Calculated properties

Formula & System & Functional & Remark & NQCC C_Q for Ga-71 [MHz] \\
\hline
underdense amorphous InGaZnO₄ of density 5.24 g/cm³ & Ga atom (bonded to 4 O; 3.35 Å from the defect) at interstitial H (charge +1; as a hydroxyl; nearest metals In at 2.4 Å, In at 2.6 Å, Ga at 2.9 Å, Ga at 3.0 Å and Zn at 3.2 Å) & LAK on r2SCAN geometries & such values missed their lab check; a learned potential made the glass & 13.7 \\